Crystal & Method & Remark & Excess energy of P on a substitutional site over the most favorable P configuration there [eV] & Energy of the P_Rh–v_Rh pair above the most favourable P configuration there [eV] & E(P interstitial or interstitialcy) − E(most stable P state there) [eV] \\
\hline
P diffusion within the Σ5 symmetric tilt grain boundary with (310) boundary plane and [001] tilt axis in fcc Rh & DFT (PBEsol) & the same calculation in r2SCAN missed its lab check & 0.37 & 1.41 & 0.00 \\